Within PBEsol on HSE06 geometries, an O vacancy (charge +2; 4.3 Å into the amorphous SiO2 from the interface; nearest its centre are O at 2.3 Å, O at 2.6 Å and O at 2.6 Å) in a stack of SiO₂-on-GaN heterostructure with (11̄00) substrate orientation (remark: atoms' shifts narrowly missed their lab check; one small model of the interface) is found to have an initial-state Si 2p core-level shift (CLS) in binding energy due to the defect for a single atom at 3.4 Å from its centre (lower in value of 2 inequivalent sites there) of 1.07 eV, an initial-state Si 2p BE shift due to the defect for the atom with the higher of 2 distinct values 3.4 Å from its center of 1.66 eV, an initial-state Si 2p BE with the defect minus that without it, for one atom 3.5 Å from the defect center of 1.20 eV, an initial-state O 1s BE with the defect minus that without it, for one atom 3.6 Å from the defect center of 1.23 eV and an initial-state Si 2p BE with the defect minus that without it, for one atom 3.7 Å from the defect center of 0.84 eV.
Interstitial C (charge -2; 6.6 Å into the 4H-SiC from the interface at the Si face (0001) of 4H-SiC; nearest its centre are C at 0.0 Å, C at 1.5 Å and Si at 1.8 Å) in a stack of SiO₂/4H-SiC structure with polar interfaces was studied in PBEsol on HSE06 geometries (remark: atoms' shifts narrowly missed their lab check; one small model of the interface), where its initial-state Si 2p BE with the defect minus that without it, for one atom 3.0 Å from the defect center equals -1.11 eV, its defect-induced C 1s BE shift without final-state effects (one atom 3.1 Å from the defect center, 3rd highest signed value of the 3 site types there) equals -0.68 eV, its initial-state ΔBE(C 1s) due to the defect (single atom, 2nd highest ΔBE of 3 site types 3.1 Å from defect center) equals -0.61 eV, its initial-state C 1s binding-energy shift caused by the defect (mean over 2 atoms 3.1 Å from the defect's centre, the highest in value of 3 sorts there) equals -0.52 eV, its mean initial-state Si 2p core-level shift (CLS) in binding energy due to the defect for 2 atoms at 3.1 Å from its centre equals -0.57 eV and its initial-state C 1s BE with the defect minus that without it, for one atom 3.2 Å from the defect center equals -1.02 eV.
Within PBEsol on HSE06 geometries, an O vacancy (charge +2; 2.0 Å into the amorphous SiO2 from the interface; nearest its centre are O at 1.9 Å, O at 2.5 Å and Si at 2.6 Å) in a stack of interface model of monoclinic HfO₂(001) on a-SiO₂ (remark: atoms' shifts narrowly missed their lab check; one small model of the interface; atoms move off their sites) is found to have an initial-state Si 2p BE with the defect minus that without it, for one atom 3.1 Å from the defect center of 1.80 eV, an initial-state O 1s core-level shift (CLS) in binding energy due to the defect for a single atom at 3.2 Å from its centre (lower in value of 2 inequivalent sites there) of 0.52 eV, an initial-state O 1s BE shift due to the defect for the atom with the higher of 2 distinct values 3.2 Å from its center of 1.23 eV, an initial-state Hf 4f BE with the defect minus that without it, for one atom 3.4 Å from the defect center of 0.91 eV, an initial-state O 1s BE with the defect minus that without it, for one atom 3.4 Å from the defect center of 0.54 eV and an initial-state Si 2p BE with the defect minus that without it, for one atom 3.4 Å from the defect center of 0.48 eV.
An O vacancy with added F (charge -1; 2.1 Å into the amorphous Si4O5N2 from the interface; nearest its centre are Si at 0.5 Å, O at 1.5 Å and O at 1.5 Å) in a stack of Si₄O₅N₂-on-silicon system with (001) substrate orientation was studied in PBEsol on HSE06 geometries (remark: atoms' shifts narrowly missed their lab check; one small model of the interface), where its initial-state Si 2p core-level shift (CLS) in binding energy due to the defect for a single atom at 3.2 Å from its centre (lower in value of 2 inequivalent sites there) equals -1.70 eV, its initial-state Si 2p BE shift due to the defect for the atom with the higher of 2 distinct values 3.2 Å from its center equals -0.26 eV, its initial-state O 1s BE with the defect minus that without it, for one atom 3.7 Å from the defect center equals -0.16 eV, its initial-state O 1s BE with the defect minus that without it, for one atom 3.8 Å from the defect center equals -0.23 eV, its initial-state O 1s BE with the defect minus that without it, for one atom 3.9 Å from the defect center equals -0.28 eV and its initial-state N 1s BE with the defect minus that without it, for one atom 4.2 Å from the defect center equals -0.19 eV.
A Si vacancy (charge -2; 7.7 Å into the Si from the interface; nearest its centre are Si at 1.1 Å, Si at 2.1 Å and Si at 2.1 Å) in a stack of 1.5% biaxially compressed SiO₂/Si(001) was studied in PBEsol on HSE06 geometries (remark: atoms' shifts narrowly missed their lab check; one small model of the interface), where its initial-state Si 2p BE with the defect minus that without it, for one atom 1.1 Å from the defect center equals 0.37 eV, its defect-induced Si 2p BE shift without final-state effects (one atom 2.1 Å from the defect center, 3rd highest signed value of the 3 site types there) equals -0.71 eV, its initial-state ΔBE(Si 2p) due to the defect (single atom, 2nd highest ΔBE of 3 site types 2.1 Å from defect center) equals -0.64 eV, its defect-induced initial-state Si 2p binding-energy shift for one atom 2.1 Å from the defect center (highest value among 3 site types at that distance) equals -0.54 eV, its initial-state Si 2p core-level shift (CLS) in binding energy due to the defect for a single atom at 3.4 Å from its centre (lower in value of 2 inequivalent sites there) equals -0.60 eV and its initial-state Si 2p BE shift due to the defect for the atom with the higher of 2 distinct values 3.4 Å from its center equals -0.52 eV.
Within PBEsol on HSE06 geometries, an O vacancy (charge +2; 2.6 Å into the amorphous SiO2 from the SiO2/HfO2 interface nearest the channel's lower face; nearest its centre are Hf at 2.3 Å, O at 2.6 Å and O at 2.6 Å) in a stack of HfO₂/SiO₂/(001) Si heterostructure (remark: atoms' shifts narrowly missed their lab check; one small model of the interface; includes a wider rearrangement of the stack; atoms move off their sites) is found to have an initial-state Si 2p BE with the defect minus that without it, for one atom 3.1 Å from the defect center of 1.65 eV, an initial-state O 1s core-level shift (CLS) in binding energy due to the defect for a single atom at 3.2 Å from its centre (lower in value of 2 inequivalent sites there) of 0.32 eV, an initial-state O 1s BE shift due to the defect for the atom with the higher of 2 distinct values 3.2 Å from its center of 1.19 eV, an initial-state Hf 4f BE with the defect minus that without it, for one atom 3.3 Å from the defect center of 0.48 eV, an initial-state O 1s BE with the defect minus that without it, for one atom 3.4 Å from the defect center of 1.20 eV and an initial-state Si 2p BE with the defect minus that without it, for one atom 3.7 Å from the defect center of 0.58 eV.